Calculated properties

According to r2SCAN+rVV10, the (001) surface of Li4Sr3P4 [Immm] has a specific surface energy of 0.95 J/m².
At the r²SCAN level, SrCa(O₂)₂(113) [P4/mmm] (remark: perhaps lowered by a distortion) shows a specific surface energy of 0.65 J/m².
At the r²SCAN level, the (100) surface of ScGaO3 [C2/m] shows a specific surface energy of 0.68 J/m².
According to r²SCAN, the (2-21) surface of ZnNi9O10 [P-1] has a specific surface energy of 1.10 J/m².